1. InAlP2 (P3m1): r2SCAN volume per atom 23.0 Å^3/atom
2. monoclinic AuCl$_3$ (P2$_1$/c, #14), (001) biaxial strain, ε = +2.25%: revPBE0 onset of the high-absorption region (α ≥ 10/μm) 3.535 eV, reflectance at 589 nm 13.35 %, real refractive index (589 nm) 2.151, extinction coefficient k at 589 nm 0.000, real refractive index (193 nm) 1.538, extinction coefficient k at 193 nm 1.251
3. monoclinic Ca$_5$Pt$_4$ (C2/m, #12), under biaxial strain of +2.25% in the (001) plane, other dimensions fixed: LDA calculated E$_g$ 0.00 eV
4. tetragonal Zr$_5$W$_3$ (P4/mmm, #123): SevenNet-l3i5 (machine-learned potential) (remark: doubtful: it relaxed to a cell whose proportions differ from the given one's by over 8%) lowest zone-center optical phonon frequency (negative if imaginary) 47.58 1/cm